Simulation summary

α-germanium(IV) nitride, biaxial ε$_∥$ = +4.5%, (0001) plane by GGA-PBE (remark: doubtful) => directional harmonic mean hole mass ⟨1/m$_h$*⟩⁻¹ 1.277 m0